monoclinic Mg₂ZnO₃ (space group P2/m), neutral Va_Mg (site 1 of 3), 24-atom host supercell; mBJ; total magnetization of the cell 2 μ_B; largest on-site spin moment 0.307 μ_B
trigonal Ga₄TeSe₂S (space group P3m1); r2SCAN+D4 (remark: doubtful: it includes the strain energy of another functional's geometry); mixing energy relative to Ga₄TeSe₃ and Ga₄TeS₃ in the P3m1 structure 4.849 meV atom⁻¹
body-centered cubic Sr; DFT-PBE; Poisson's ratio from the Hill-averaged bulk and shear moduli 0.303; vs experiment: Sr (fcc, Fm-3m): Poisson's ratio 0.28 (polycrystal)
half-Heusler LiZnP; PET-OMAD-S (machine-learned potential); v_L (polycrystal) 6.106 km/s; S-wave velocity of the polycrystalline material 3.792 km/s; Debye temperature (elastic) 502.4 K
(010) monoclinic FeNiB₂ surface (space group P2₁/m), 6.0 Å thick film; rev-vdW-DF2 (remark: doubtful: it includes the strain energy of another functional's geometry); surface formation energy 3.3 J/m²
In2Ga (space group I4/mmm); WC; electronic density of states near the Fermi level (within about 0.2 eV) 0.395 states/eV per atom; avg. Fermi velocity v_F 11.44 10⁵ m/s
(11-20) hexagonal MoRu surface (space group P-6m2), 9.6 Å thick film; DFT-PBEsol; nearest-neighbor distance averaged over all atoms 2.583 angstrom; film thickness measured between the outermost atomic centers 7.965 angstrom; minimum distance between any two atoms 2.539 angstrom
trigonal Si₂GeSn (space group P3m1), neutral Sn_Ge, 36-atom supercell, elemental reference states; MACE-MPA-0 (machine-learned potential); formation energy 0.1 eV
SnSi5C6 (space group P3m1), Ga substituting for Sn, 1 in 4; SevenNet-l3i5 (machine-learned potential); energy of substitution -1.5 eV
(10-11) mitrofanovite Pt₃Te₄ surface, 10.4 Å thick film; DFT-r2SCAN; E_vac − E_F 5.0 eV
Hf6Al2CN (space group C2/m), neutral Hf vacancy (next to 1 C and 1 N), 30-atom cell; r2SCAN+D3(BJ); electronic density of states near the Fermi level (within about 0.4 eV) 0.533 states/eV per atom
trigonal WMoN₂ (space group P3m1), neutral Va_Mo (site 2 of 2), 32-atom supercell, elemental reference states; optB88-vdW (remark: doubtful: it includes the strain energy of another functional's geometry); formation energy -0.2 eV
(001) orthorhombic LaCoAl₄ surface (space group Pmma), 13.8 Å thick film; DFT (LDA) (remark: doubtful: it includes the strain energy of another functional's geometry); surface formation energy 1.3 J/m²
trigonal YPdAl (space group P31m), Li_Pd (9-fold site), sublattice concentration 1/9; DFT-PBEsol; lattice parameter a 7.028 angstrom; lattice parameter c 4.098 angstrom; ⟨d_NN⟩ (dopant site, 9-fold coordination) 2.931 angstrom; relative change in volume per atom 0.719 %
AlCu₃, (111) film, roughly 8 Å in thickness, outermost Al sites occupied by Sb; optB88-vdW (remark: doubtful); electronic density of states near the Fermi level (within about 0.2 eV) 0.296 states/eV per atom
hexagonal Hf₃ZrNb₄N₈ (space group P-6m2); DFT-PBEsol; ΔH_f -1.6 eV per atom
tetragonal Au₂GaSn₂Bi (space group P-4m2); DFT-PBEsol; atomic volume 24 Å³/atom
B2 ScRh (space group Pm-3m), neutral Rh_Sc, 32-atom host supercell; DFT-r2SCAN (remark: doubtful: the moment doesn't fit the electron count, so bands are partly filled on this k-mesh); total magnetization of the cell 1.822 μ_B; largest on-site spin moment 0.637 μ_B
GaAlN2 (space group P3m1), Mg substituting for Al, 1 in 9; PW91 (remark: doubtful: the moment doesn't fit the electron count, so bands are partly filled on this k-mesh); total magnetization of the cell 0.569 μ_B; largest on-site spin moment 0.023 μ_B
Ta2NbP3, (10-10) film, about 10 Å thick ({11-20} on the underlying hexagonal axes), with Zr for the outermost Ta; DFT-PBEsol; electronic density of states near the Fermi level (within about 0.2 eV) 0.698 states/eV per atom
(11-20) trigonal In₃P₂As surface (space group P3m1), 4.3 Å thick film; B3LYP; calculated band gap 2.7 eV
CsAlS2 (space group C2/c); DFT-r2SCAN; Debye temperature (elastic) 180.0 K
Sb2SeSTe (space group P2/m), Hg substituting for Sb (next to 2 S, 1 Se and 3 Te), 12.5% Hg; PBE+D3(BJ); lattice parameter a 6.989 angstrom; length of lattice vector b 4.037 angstrom; lattice parameter c 9.794 angstrom; ⟨d_NN⟩ (dopant site, 6-fold coordination) 3.101 angstrom; relative change in volume per atom -0.955 %
(11-20) trigonal Zn₃SSeTe surface (space group P3m1), 8.2 Å thick film; DFT-HSE06; CBM depth below vacuum 3.4 eV
(100) monoclinic ZrO₂ surface, 10.1 Å thick film; revPBE (remark: doubtful: it includes the strain energy of another functional's geometry); surface formation energy 1.3 J/m²; vs experiment: ZrO2 (monoclinic, P21/c): mean surface energy 2.9 J/m² (surface enthalpy, hydrated surface, averaged over facets, calorimetry on nanoparticles)
monoclinic HfWO₅ (space group Pm), Cl_O (site 5 of 5), sublattice concentration 1/20; DFT (LDA); electronic density of states near the Fermi level (within about 0.4 eV) 0.074 states/eV per atom
delta′-NbN (space group P6₃/mmc), O_N, sublattice concentration 1/18; DFT (LDA); electronic density of states near the Fermi level (within about 0.4 eV) 0.193 states/eV per atom
MnFe2Ni (space group P4/mmm); DFT (LDA) (remark: doubtful); lattice parameter a 2.410 angstrom; lattice parameter c 6.912 angstrom; mass per unit volume 9.319 g/cm3; nearest-neighbor distance averaged over all atoms 2.404 angstrom; minimum distance between any two atoms 2.402 angstrom
orthorhombic In₂Ga₂P₃As (space group Pmm2); DFT-PBE; mass per unit volume 4.594 g/cm3; nearest-neighbor distance averaged over all atoms 2.465 angstrom; lattice parameter a 4.090 angstrom; length of lattice vector b 8.158 angstrom; lattice parameter c 5.817 angstrom; mean bond length at the Ga site for 4-fold coordination 2.441 angstrom
(110) tetragonal Ti₂CoAl₃ surface (space group P4mm), 4.1 Å thick film; DFT-PBEsol; E_vac − E_F 4.1 eV
trigonal YScAlN₃ (space group P3m1), O_N (next to 3 Al and 3 Sc), sublattice concentration 1/12; DFT-PBEsol (remark: doubtful: it includes the strain energy of another functional's geometry); energy of substitution -2.8 eV
monoclinic BiSb₃Se₂Te₄ (space group Cm), neutral Va_Te (site 3 of 4), 30-atom supercell, elemental reference states; revPBE+D3(BJ) (remark: doubtful: it includes the strain energy of another functional's geometry); formation energy 2.0 eV